Simulation summary

formula  symmetry  method  remark  mixing energy relative to TiNbSi₄ and TiZrSi₄ in the Amm2 structure [meV atom⁻¹]
Ti₂ZrNbSi₈  Cm, monoclinic  AM05  doubtful: it includes the strain energy of another functional's geometry  2.449